crystal & symmetry & system & lab value & theory & result \\
\hline
cubic perovskite BaMoO3 & Pm-3m & +1% uniaxial strain along [001], other dimensions held & - & PBEsol & softest optical mode frequency at q = 0 (negative if unstable) 135.0 cm^-1 \\
A-type Y2O3 & P-3m1 & +2.25% uniaxial strain along [1-100] & unstrained Y2O3 (Ia-3): band gap = 5.6 eV (approximate value) & WC & calculated lowest direct band-gap energy E_dir 4.355 eV \\